Q: What does r2SCAN+U give for K<sub>5</sub>NpF<sub>9</sub> (Cmc2<sub>1</sub>)?
A: The per-atom electron population of the occupied K(3p) states is 6.0, the occupied K 3p band center relative to the valence band maximum is -11.59 eV, the per-atom electron population of the occupied Np(6d) states is 1.2, the occupied Np 6d band center relative to the valence band maximum is -4.16 eV, the per-atom electron population of the occupied Np(5f) states is 3.6 and the occupied Np 5f band center relative to the valence band maximum is -0.86 eV.

Q: What does DFT-r2SCAN give for Y<sub>3</sub>IrPt<sub>2</sub>In<sub>2</sub>Sn (Amm2)?
A: The per-atom electron population of the occupied Y(4d) states is 2.0, the occupied Y 4d band center relative to the Fermi level is -2.59 eV, the per-atom electron population of the occupied Ir(5d) states is 8.1, the occupied Ir 5d band center relative to the Fermi level is -2.44 eV, the per-atom electron population of the occupied Pt(5d) states is 9.0 and the occupied Pt 5d band center relative to the Fermi level is -3.38 eV.

Task: estimate the r2SCAN+rVV10 result for Y<sub>5</sub>Sb<sub>4</sub>S (Immm).
Answer: per-atom electron population of the occupied S(3p) states 4.8 and occupied S 3p band center relative to the Fermi level -4.84 eV

Q: What does r2SCAN+rVV10 give for Y<sub>4</sub>GeAsTe<sub>2</sub> (P2/m)?
A: The per-atom electron population of the occupied Y(4d) states is 2.0, the per-atom electron population of the occupied Ge(4s) states is 1.4, the occupied Ge 4s band center relative to the Fermi level is -8.43 eV, the per-atom electron population of the occupied Ge(4p) states is 3.3, the occupied Ge 4p band center relative to the Fermi level is -1.95 eV and the per-atom electron population of the occupied As(4s) states is 1.5.

Q: What does r2SCAN+U give for KTl<sub>2</sub>MoF<sub>6</sub> (Fm-3m)?
A: The per-atom electron population of the occupied K(3p) states is 6.0, the occupied K 3p band center relative to the valence band maximum is -11.83 eV, the per-atom electron population of the occupied Tl(6s) states is 1.9, the occupied Tl 6s band center relative to the valence band maximum is -4.38 eV, the per-atom electron population of the occupied Tl(6p) states is 0.4 and the occupied Tl 6p band center relative to the valence band maximum is -4.51 eV.

Q: What does DFT-r2SCAN give for KLiPO<sub>3</sub>F·H<sub>2</sub>O (P2<sub>1</sub>/c)?
A: The per-atom electron population of the occupied K(3p) states is 6.0, the occupied K 3p band center relative to the valence band maximum is -11.03 eV, the per-atom electron population of the occupied H(1s) states is 0.4, the occupied H 1s band center relative to the valence band maximum is -6.56 eV, the per-atom electron population of the occupied P(3p) states is 1.1 and the occupied P 3p band center relative to the valence band maximum is -4.50 eV.

Q: What does DFT-r2SCAN give for LaRh3Si2 (Imma)?
A: The per-atom electron population of the occupied Si(3p) states is 2.7 and the occupied Si 3p band center relative to the Fermi level is -4.12 eV.

Q: What does r2SCAN+rVV10 give for MgSe (R3m)?
A: The per-atom electron population of the occupied Se(4p) states is 5.4 and the occupied Se 4p band center relative to the valence band maximum is -1.37 eV.

Q: What does r2SCAN+rVV10 give for C<sub>14</sub>H<sub>21</sub>NO<sub>3</sub> (P2<sub>1</sub>)?
A: The per-atom electron population of the occupied C(2p) states is 2.8, the occupied C 2p band center relative to the valence band maximum is -4.72 eV, the per-atom electron population of the occupied H(1s) states is 0.7, the occupied H 1s band center relative to the valence band maximum is -5.30 eV, the per-atom electron population of the occupied O(2p) states is 4.6 and the occupied O 2p band center relative to the valence band maximum is -3.26 eV.

Q: What does r2SCAN+rVV10 give for CrTeSe (P3m1)?
A: The per-atom electron population of the occupied Cr(3d) states is 4.9, the occupied Cr 3d band center relative to the Fermi level is -1.99 eV, the per-atom electron population of the occupied Te(5s) states is 1.9, the occupied Te 5s band center relative to the Fermi level is -10.92 eV, the per-atom electron population of the occupied Te(5p) states is 4.2 and the occupied Te 5p band center relative to the Fermi level is -2.48 eV.

Task: estimate the DFT-r2SCAN result for K<sub>2</sub>PtH<sub>6</sub> (Fm-3m).
Answer: per-atom electron population of the occupied K(3p) states 6.0, occupied K 3p band center relative to the valence band maximum -11.47 eV, per-atom electron population of the occupied Pt(5d) states 8.8, occupied Pt 5d band center relative to the valence band maximum -1.68 eV, per-atom electron population of the occupied H(1s) states 1.3 and occupied H 1s band center relative to the valence band maximum -1.31 eV

Q: What does DFT-r2SCAN give for ZrS (P6<sub>3</sub>/mmc)?
A: The per-atom electron population of the occupied Zr(4d) states is 3.2, the occupied Zr 4d band center relative to the Fermi level is -3.15 eV, the per-atom electron population of the occupied S(3p) states is 4.5 and the occupied S 3p band center relative to the Fermi level is -5.44 eV.

Task: estimate the r2SCAN+rVV10 result for SrAtF (P4/nmm).
Answer: per-atom electron population of the occupied At(6p) states 5.7, occupied At 6p band center relative to the valence band maximum -1.10 eV, per-atom electron population of the occupied F(2p) states 5.8 and occupied F 2p band center relative to the valence band maximum -4.84 eV

Q: What does DFT-r2SCAN give for BaZn<sub>2</sub>Ga<sub>2</sub> (I4/mmm)?
A: The per-atom electron population of the occupied Ba(5p) states is 6.0, the occupied Ba 5p band center relative to the Fermi level is -13.26 eV, the per-atom electron population of the occupied Zn(3d) states is 10, the occupied Zn 3d band center relative to the Fermi level is -7.28 eV, the per-atom electron population of the occupied Ga(4s) states is 1.5 and the occupied Ga 4s band center relative to the Fermi level is -6.08 eV.

Q: What does r2SCAN+rVV10 give for MnTa2Se5 (Cmcm)?
A: The per-atom electron population of the occupied Mn(3d) states is 5.5, the occupied Mn 3d band center relative to the Fermi level is -3.04 eV, the per-atom electron population of the occupied Ta(5d) states is 3.9, the per-atom electron population of the occupied Se(4p) states is 4.4 and the occupied Se 4p band center relative to the Fermi level is -3.65 eV.

Task: estimate the DFT-r2SCAN result for La<sub>2</sub>PdAl<sub>7</sub> (P-4m2).
Answer: per-atom electron population of the occupied La(5d) states 2.3, occupied La 5d band center relative to the Fermi level -2.20 eV, per-atom electron population of the occupied La(4f) states 0.1, occupied La 4f band center relative to the Fermi level -1.67 eV, per-atom electron population of the occupied Pd(4d) states 9.3 and occupied Pd 4d band center relative to the Fermi level -3.41 eV

Task: estimate the r2SCAN+rVV10 result for C<sub>30</sub>H<sub>24</sub>CdN<sub>4</sub>O<sub>8</sub> (P-1).
Answer: per-atom electron population of the occupied C(2p) states 2.7, occupied C 2p band center relative to the valence band maximum -5.00 eV, per-atom electron population of the occupied O(2p) states 4.8 and occupied O 2p band center relative to the valence band maximum -3.26 eV

Task: estimate the DFT-r2SCAN result for CaIn<sub>4</sub>Ga<sub>2</sub> (Cmmm).
Answer: per-atom electron population of the occupied Ga(4p) states 2.4 and occupied Ga 4p band center relative to the Fermi level -3.15 eV

Task: estimate the DFT-r2SCAN result for CmNbO<sub>4</sub> (P2/c).
Answer: Cm 6d electron count per atom (filled states) 1.1, ε_6d − E<sub>VBM</sub> (Cm, occupied states) -3.60 eV, Cm 5f electron count per atom (filled states) 7.1, ε_5f − E<sub>VBM</sub> (Cm, occupied states) -0.69 eV, per-atom electron population of the occupied Nb(4d) states 2.5 and occupied Nb 4d band center relative to the valence band maximum -4.21 eV

Task: estimate the DFT-r2SCAN result for K<sub>3</sub>Dy<sub>2</sub>YO<sub>6</sub> (C2/m).
Answer: per-atom electron population of the occupied K(3p) states 6.0, occupied K 3p band center relative to the valence band maximum -12.19 eV, per-atom electron population of the occupied Dy(5d) states 1.3, occupied Dy 5d band center relative to the valence band maximum -1.61 eV, per-atom electron population of the occupied Y(4d) states 1.2 and occupied Y 4d band center relative to the valence band maximum -1.57 eV

Task: estimate the r2SCAN+rVV10 result for CsRbKI<sub>3</sub> (P2<sub>1</sub>/m).
Answer: per-atom electron population of the occupied I(5p) states 5.8 and occupied I 5p band center relative to the valence band maximum -0.69 eV

Q: What does DFT-r2SCAN give for La<sub>3</sub>Al<sub>5</sub>S<sub>12</sub> (Ia-3d)?
A: The per-atom electron population of the occupied La(5d) states is 1.6, the per-atom electron population of the occupied La(4f) states is 0.2, the occupied La 4f band center relative to the valence band maximum is -1.14 eV, the per-atom electron population of the occupied Al(3p) states is 1.6, the per-atom electron population of the occupied S(3p) states is 4.8 and the occupied S 3p band center relative to the valence band maximum is -1.96 eV.

Q: What does DFT-r2SCAN give for WCo<sub>2</sub>B<sub>4</sub> (Immm)?
A: The per-atom electron population of the occupied W(5d) states is 4.9, the occupied W 5d band center relative to the Fermi level is -5.23 eV, the per-atom electron population of the occupied Co(3d) states is 7.8, the occupied Co 3d band center relative to the Fermi level is -2.58 eV, the per-atom electron population of the occupied B(2p) states is 2.6 and the occupied B 2p band center relative to the Fermi level is -6.52 eV.

Task: estimate the DFT-r2SCAN result for Sr2AcNbO6 (P21/c).
Answer: per-atom electron population of the occupied O(2p) states 5.0 and occupied O 2p band center relative to the valence band maximum -1.61 eV